Cu2ZnGeS2Se2 in Fmm2, no. 42, neutral Ar at an interstitial site, 40-atom cell, from the pure elements by r2SCAN meta-GGA => defect formation energy 3.84 eV
Au2AgZn in P4/mmm, no. 123 by DFT (PBEsol) => elastic constant C13 141.0 GPa, elastic constant C33 151.9 GPa, elastic constant C44 59.32 GPa, Poisson's ratio (Hill average) 0.419, longitudinal speed of sound in a polycrystal 3.467 km/s, transverse speed of sound in a polycrystal 1.296 km/s
Sc4PtIn3 in P4/mmm, no. 123, (110) face, 11.4 Å film by r2SCAN meta-GGA => mean distance to the nearest neighbour 2.965 Å, distance between the film's outermost nuclei 9.327 Å, shortest distance between two atoms 2.623 Å
Ga3Al2NP4 in Cm, no. 8, (010) face, 5.6 Å film by PBEsol+D3(BJ) => calculated band gap 0.66 eV
Nb3VGa2C2 in P3m1, no. 156 by DFT (PBEsol) => elastic constant C33 294.9 GPa, elastic constant C44 142.2 GPa, Poisson's ratio (Hill average) 0.244, longitudinal speed of sound in a polycrystal 6.777 km/s, transverse speed of sound in a polycrystal 3.942 km/s, elastic Debye temperature 546.0 K
Ti2NbPd in P4/mmm, no. 123, (110) face, 11.2 Å film by SOGGA (remark: doubtful: it includes the strain energy of another functional's geometry) => surface energy 2.30 J/m²
strontium mononitride in C2/m, no. 12, (001) face, 13.3 Å film by HSE06 hybrid DFT (remark: doubtful: it includes the strain energy of another functional's geometry) => surface energy 0.55 J/m²
CoAu5In4 in Cm, no. 8 by r2SCAN meta-GGA => energy of formation -0.10 eV per atom